Calculated properties

Calculations on rhombohedral InAlPSb in R3m, no. 160 with DFT-PBEsol (remark: doubtful: it includes the strain energy of another functional's geometry) yield a formation energy of -0.14 eV/atom. With DFT-HSE06, we obtain for Lu3ZrRu4 in C2/m (remark: doubtful: it includes the strain energy of another functional's geometry) a formation energy of -0.65 eV/atom.